First-principles data

Y2TaNbO8 [P2] was studied in DFT-PBEsol, where its mean electron effective mass equals 2.46 m_e.
Within WC, K5AgO2Po [P4/mmm, no. 123] is found to have a mean electron effective mass of 0.41 m_e.
Within DFT-r2SCAN, rubidium zinc bromide (RbZn2Br5) [C2, no. 5] (on the lattice of RbZn2I5) is found to have a mean electron effective mass of 0.46 m_e.
Within DFT-PBEsol, cesium tetrafluoroantimonate(III) [C2, no. 5] is found to have a mean electron effective mass of 1.40 m_e.
Within DFT-PBEsol, KBa2O6I [R-3] (+0.8% uniaxial strain along [11-20]) is found to have a mean electron effective mass of 0.61 m_e.
PbMnCdF6 [P312] was studied in DFT-PBEsol, where its mean electron effective mass equals 0.65 m_e.
lithium tantalum oxide (Li7TaO6) [R3, no. 146] (+4.5% shear strain between [11-20] and [1-100]) was studied in LMBJ (remark: doubtful), where its mean electron effective mass equals 5.57 m_e.
Within DFT-HSE06, Li2Lu2Pd2SnSi [R3m] is found to have a mean electron effective mass of 0.35 m_e.
ordered Mg0.25Cd0.75Te [I-42m, no. 121] (+1.5% biaxial strain in the (110) plane) was studied in DFT-HSE06, where its mean electron effective mass equals 0.12 m_e.
CH3N3O2Se [P-1, no. 2] was studied in rVV10, where its mean electron effective mass equals 2.67 m_e.
Pb4CdS2Se3 [R-3m] was studied in AM05+U, where its mean electron effective mass equals 0.13 m_e.
Within r2SCAN+D3(BJ)-ATM, C4H2N4S4 [C2/c, no. 15] (at 6 GPa) is found to have a mean electron effective mass of 2.24 m_e.
CuC6F5 [Cmcm, no. 63] was studied in HSE06+D3, where its mean electron effective mass equals 1.56 m_e.
Within vdW-DF-C09, lithium calcium chloride (LiCaCl3) [Cmc21, no. 36] is found to have a mean electron effective mass of 1.25 m_e.
Within DFT-r2SCAN, CsMg2Cd2As3 [P-4m2] (remark: doubtful) is found to have a mean electron effective mass of 0.13 m_e.
Within TASK, Mg2Ga2O5 [P63/mmc] (on the lattice of Mg2In2O5) is found to have a mean electron effective mass of 0.32 m_e.